Simulation summary

Sc2InN3 (Immm)
functional: PET-MAD-S 1.6 (machine-learned potential)
bulk modulus: 194 GPa

SnSi3 (Cmcm), at the lattice parameters of GeSi3
functional: DFT (r2SCAN)
bulk modulus: 129 GPa

HfNbN2 (P3m1)
functional: MACE-MPA-0 (machine-learned potential)
remark: doubtful: it relaxed to a cell whose proportions differ from the given one's by over 8%
bulk modulus: 203 GPa

InGaSe2 (P63mc)
functional: PET-MAD-S 1.6+D3(BJ) (machine-learned potential)
bulk modulus: 30 GPa